Computed values

HSE06 run on monoclinic CrRh2Te4 in C2/m, (1 1 0) face, 7.5 Å film finished: theoretical band-gap energy = 0.00 eV
HSE06 run on YCuMnTe3 in Cmcm, sheet, 2 layers (remark: doubtful) finished: theoretical band-gap energy = 0.43 eV